{"formula": "Ir(111)-(2×2) with 0.25 ML of O in fcc sites", "case": "Cl atom (bonded to Si, and to Ir of the surface) of intact adsorbed SiMe2Cl2, coverage 0.98 per nm²", "xc": "RPBE ΔSCF on r2SCAN+rVV10 geometries", "remark": "its lab check passed, but had no case like this; at best metastable, as a reacted form is lower", "Cl 2p3/2 BE (vs. EF, one-point calibration to experiment) [eV]": 199.32}
{"formula": "4H-SiC", "sg": "P6_3mc", "case": "vanadium substituting for silicon adjacent to a carbon vacancy, on the hexagonal site of C and the hexagonal site of Si, net spin 2 μB at charge +1 and 1 μB at charge 0", "xc": "DD-r2SCAN", "remark": "the spin is unsure; the carrier changes its orbital on the way; such barriers missed their lab check, and real ones can be far lower", "Marcus electron-capture barrier, q = +1 [eV]": 0.96, "classical barrier to hole trapping by the defect in charge state 0, from configuration-coordinate curves [eV]": 0.70, "Marcus barrier height for hole trapping at the defect with charge 0 [eV]": 0.63}